DFT results

With r²SCAN, we obtain for a Ga atom (bonded to 4 O; to 5 O without the defect; 2.12 Å from the defect) at an O vacancy (charge +2; the missing O was bonded to 3 Ga; nearest metals Ga at 2.0 Å, Ga at 2.1 Å, Ga at 2.2 Å, Zn at 2.7 Å and Zn at 3.1 Å) in amorphous In-Ga-Zn oxide (In:Ga:Zn = 1:2:1) (remark: such values missed their lab check; a learned potential made the glass; the sign means little, as η is near 1) a quadrupole coupling C_Q of ⁷¹Ga of 18.6 MHz and a field-gradient asymmetry η of 0.93.
With r²SCAN, we obtain for a Ga atom (bonded to 4 O; 2.80 Å from the defect) at interstitial H (charge -1; as H on metal; nearest metals In at 1.9 Å, In at 2.0 Å, Ga at 2.7 Å, Ga at 2.8 Å and Zn at 3.0 Å) in a-InGaZnO$_4$ model prepared by cooling at 3 K/ps (remark: such values missed their lab check; a learned potential made the glass; usually not the lowest form at this charge) a quadrupole coupling C_Q of ⁷¹Ga of 22.9 MHz and a field-gradient asymmetry η of 0.61.
With LAK on r2SCAN geometries, we obtain for a Ga atom (bonded to 5 O; 3.51 Å from the defect) at interstitial H (charge -1; as a hydroxyl; nearest metals In at 2.6 Å, Ga at 2.6 Å, In at 2.8 Å, In at 2.8 Å and In at 3.1 Å) in indium gallium oxide (amorphous, 3 In per 1 Ga) (remark: such values missed their lab check; a learned potential made the glass; it may ionize in a larger cell; metals trap two of the electrons, and in HSE06 such forms are almost never as stable as charge +1; includes a lasting rearrangement of the glass) a quadrupole coupling C_Q of ⁷¹Ga of 7.8 MHz.
Calculations on a Ga atom (bonded to 5 O at 1.86 to 1.97 Å) in amorphous-phase Ga$_2$O$_3$ (no defects, quench #3) with r2SCAN with semicore states (remark: such values missed their lab check; a learned potential made the glass) yield a quadrupole coupling C_Q of ⁷¹Ga of 18.0 MHz.
Calculations on a Ga atom (bonded to 5 O at 1.87 to 1.96 Å) in amorphous In-Ga-Zn-O (In:Ga:Zn = 2:2:1) (no defects, quench #1) with r²SCAN (remark: such values missed their lab check; a learned potential made the glass) yield a quadrupole coupling C_Q of ⁷¹Ga of 19.9 MHz and a field-gradient asymmetry η of 0.53.
With HSE06 on r2SCAN geometries, we obtain for a Ga atom (bonded to 5 O; 3.55 Å from the defect) at interstitial H (charge -1; as H on metal; nearest metals Ga at 1.6 Å, Ga at 1.7 Å, Ga at 2.9 Å, Ga at 3.1 Å and Ga at 3.2 Å) in amorphous In-Ga-Zn oxide (In:Ga:Zn = 1:4:1) (remark: such values missed their lab check; a learned potential made the glass; usually not the lowest form at this charge; the sign means little, as η is near 1) a quadrupole coupling C_Q of ⁷¹Ga of -8.8 MHz.
With HSE06 on r2SCAN geometries, we obtain for a Ga atom (bonded to 5 O; 3.35 Å from the defect) at an O vacancy (charge 0; the missing O was bonded to 3 Ga; nearest metals Ga at 1.4 Å, Ga at 1.5 Å, Ga at 2.1 Å, Ga at 3.2 Å and Ga at 3.3 Å) in gallium zinc oxide (amorphous, 5 Ga per 1 Zn) (remark: such values missed their lab check; a learned potential made the glass) a quadrupole coupling C_Q of ⁷¹Ga of 17.4 MHz.
With r²SCAN, we obtain for a Ga atom (bonded to 5 O; to 4 O without the defect; 3.68 Å from the defect) at an O vacancy holding one H (charge +1; as H on metal; the missing O was bonded to 3 In and 1 Ga; nearest metals In at 2.1 Å, Ga at 2.1 Å, In at 2.4 Å, In at 2.6 Å and In at 3.3 Å) in amorphous In-Ga oxide (In:Ga = 2:1) (remark: such values missed their lab check; a learned potential made the glass; the sign means little, as η is near 1) a quadrupole coupling C_Q of ⁷¹Ga of -23.2 MHz and a field-gradient asymmetry η of 0.97.